| compound | symmetry | case | method | remark | result |
|---|---|---|---|---|---|
| Sb_3 cluster adsorbed on Al(111) | - | best structure from the search, no reaction with the substrate | r2SCAN+rVV10 | this method missed its lab check | −E_form per atom of the adsorbed cluster, relative to isolated adatoms (positive = stable) -0.17 eV; detachment energy of one atom to an isolated adatom -0.20 eV; cluster binding energy per atom with respect to atoms in vacuum (> 0 if bound) 3.09 eV |
| a single Ir adatom on Pd(100) | - | - | r2SCAN+rVV10 | this method missed its lab check on barriers; the slab's magnetism may be an artefact | minimum activation energy for surface diffusion by hopping 1.292 eV; E_exch, barrier for swapping with a top-layer atom 0.504 eV |
| Si vacancy near the interface of HfO₂/SiO₂ on Si₀.₇₅Ge₀.₂₅(001) pseudomorphically strained to Si | - | 3.1 Å into the Si0.75Ge0.25 from interface 4, the lower (001) face of Si0.75Ge0.25 against SiO2, at a site bonded to 2 Ge + 2 Si, Fermi level at the VBM of Si0.75Ge0.25, against Si | r2SCAN | one site in one model; a nearby site is lower; a lower state of another sort isn't counted; not converged with the cell's size; not checked against measurements | E^f (q = +1) 3.63 eV |
| isolated slab with 6 metal-atom layers built from bulk antipolar Pbca HfO₂ in the (001) orientation | - | clean film indexed on a 10.0 × 5.2 × 5.0 Å cell, 1 Si_Hf per 52 Å² surface supercell, dopants in the outer cation layer | LDA on r2SCAN+rVV10 geometries | the same calculation in r2SCAN+rVV10 missed its lab check | segregation energy relative to the film center (negative = favorable) -2.669 eV per Si |
| wurtzite aluminium nitride | P6₃mc | P_{Al} defect, net magnetization 1 μB (q = -1), 0 μB (q = -2) | r2SCAN | one charge is never the lowest (negative U); such energies were too low in their lab check | vertical defect-to-conduction-band transition energy, initial charge -2 1.76 eV; vertical emission energy for recombination of a valence band hole with the defect in charge state -2 3.14 eV |
| oxygen vacancy with 2 incorporated chlorine atoms near the interface of amorphous Al₂O₃ on amorphous InGaZnO₄ | - | depth in a-InGaZnO₄ = 0.2 Å, relative to interface 1 | r2SCAN | one site in one model; its depth differs with its charge; not checked against measurements | −ΔE for the capture of 2 free Cl atoms, with q = +1 before and after capture 3.81 eV |
| amorphous In-Ga-Zn-O (In:Ga:Zn = 1:3:2) | - | In atom (bonded to 6 O; 2.93 Å from the defect) at interstitial H (charge -1; as a hydroxyl; nearest metals Zn at 2.7 Å, Ga at 2.7 Å, Ga at 2.9 Å, In at 2.9 Å and Ga at 3.2 Å) | r2SCAN | not checked against measurements; a learned potential made the glass; metals trap two of the electrons, and in HSE06 such forms are almost never as stable as charge +1; without the cell's charged background, about 0.2 eV higher per unit of positive charge; with the core hole its sign may differ | initial-state In 1s core-level shift (CLS) from the mean In binding energy in the defect-free film 0.08 eV; In 1s BE shift (initial state only, same atom, defective minus pristine) -0.06 eV |
| amorphous indium gallium oxide with an atomic In:Ga ratio of 1:1 | - | Ga atom (bonded to 5 O; 2.90 Å from the defect) at interstitial H (charge -1; as H on metal; nearest metals Ga at 1.5 Å, Ga at 1.7 Å, Ga at 2.9 Å, In at 3.0 Å and In at 3.3 Å) | HSE06 on r2SCAN geometries | such values missed their lab check; a learned potential made the glass; usually not the lowest form at this charge | C_Q(⁷¹Ga) -12.1 MHz |
| amorphous In-Ga-Zn-O (In:Ga:Zn = 1:2:1) | - | Ga atom (bonded to 4 O at 1.81 to 1.87 Å) (the higher in coupling of 2 such), defect-free, melt-quenched sample 6 | LAK on r2SCAN geometries | such values missed their lab check; a learned potential made the glass | C_Q(⁷¹Ga) 15.6 MHz |
| amorphous In-Ga oxide (In:Ga = 1:2) | - | Ga atom (neighbours O at 1.77, 1.78 and 1.78 Å; nearest metal Ga at 2.88 Å; 2.45 Å from the defect) at an O vacancy (charge +2; the missing O was bonded to 3 Ga; nearest metals Ga at 2.1 Å, Ga at 2.4 Å, Ga at 2.5 Å, In at 3.2 Å and Ga at 3.3 Å) | HSE06 ΔSCF on r2SCAN geometries | not checked against measurements; a learned potential made the glass; without the cell's charged background, about 0.2 eV higher per unit of positive charge | Ga 2p core-level shift (CLS) from the mean Ga binding energy in the pristine film 1.08 eV |
| ferroelectric orthorhombic hafnium dioxide | - | Al_{Hf} defect, net magnetization 2 μB (q = +1), 1 μB (q = 0) | HSE06 | the same atoms are lower as another defect | generalised configuration coordinate offset ΔQ between the +1 and 0 charge states 3.10 amu^½ Å; peak atomic displacement for the +1/0 charge-state pair 0.16 Å |
| β-gallia | C2/m | Be_{Ga}–Ge_{Ga} pair, charge-state-specific ground-state geometry | r2SCAN | the supercell may bias an open shell's anisotropy; not checked against measurements | slope of defect formation energy vs. (001) biaxial tensile strain, charge state +1, Fermi level at VBM 138 meV/%; dE^f/dε under [100] uniaxial tension, charge state +1, EF = EV 19 meV/% |